Simulation summary

Cs2SeO4 [Pnma] by HSE06 -> computed energy band gap 6.04 eV
AlGe₃O₈ [No. 65] by r2SCAN+rVV10 -> computed energy band gap 0.00 eV
IrPdIn₂ [No. 4] by r2SCAN+rVV10 -> ρ_calc 12.63 g/cm³, energy relative to competing phases 69 meV atom⁻¹, atomization energy per atom 4.66 eV per atom, density of states at the Fermi level 0.49 per eV per atom
LiCuFeSnS4 [I-4] by r²SCAN -> ρ_calc 3.78 g/cm³, energy relative to competing phases 24 meV atom⁻¹, atomization energy per atom 3.85 eV per atom
Tb₂Ni₂O₇ [No. 227], temperature: 300, grain: 50 by Boltzmann equation in r2SCAN+U -> Tr(κ_ph)/3 at 300 K from the phonon Boltzmann equation at the r2SCAN+U level 8.76 W/(m·K), smallest principal value of the lattice thermal conductivity tensor at 300 K from the Boltzmann transport equation with r²SCAN+U 8.76 W/(m·K), κ_L,max/κ_L,min at 300 K from the r²SCAN+U phonon BTE 1.00, average phonon linewidth-to-frequency ratio at 300 K from the Boltzmann transport equation with r2SCAN+U 1.60 %, coherence fraction κ_C/κ_L at 300 K (r2SCAN+U, BTE) 5.79 %, r2SCAN+U direction-averaged lattice thermal conductivity κ_L for 50 nm grains at 300 K 3.8 W/(m·K)
GeSe3 [Pbcm] by HSE06+D3 -> mean atomic volume 26.7 Å3/atom
MgPdCu2H4 [I-42m] by HSE06 -> computed direct band gap 1.87 eV, computed band gap with SOC 0.82 eV, ρ_calc 5.94 g/cm³, energy relative to competing phases 66 meV atom⁻¹
(101̄4) TiMoC₂ surface [No. 166] by r²SCAN -> E_vac − E_F 3.88 eV
NaLaSn₂(P₂S₆)₂ [No. 1] by r²SCAN -> mean atomic volume 23.3 Å3/atom
Hf2BN [R-3m] by r²SCAN -> ρ_calc 12.44 g/cm³, energy relative to competing phases 95 meV atom⁻¹, atomization energy per atom 7.24 eV per atom, density of states at the Fermi level 0.21 per eV per atom
K2AuAsS4 [P21/m] by TASK -> computed energy difference ΔE_g between the smallest direct and fundamental band gaps in TASK 0.00 eV
cupric oxide [No. 154] by r2SCAN+U -> bulk modulus B_0 156 GPa